* MoTe4W [P2_1/m]: optB88-vdW density of states within about 0.4 eV of the Fermi level 0.307 states/eV per atom
* hexagonal Ta5Si3 [P63/mcm]: WC (remark: doubtful: the average over energy may be far from the value at the Fermi level itself, and can even change the other way) density of states within about 0.4 eV of the Fermi level 0.634 states/eV per atom